Calculated properties

antimony(V) sulfide [Fdd2] by DFT-PBEsol => volume 36 Å³/atom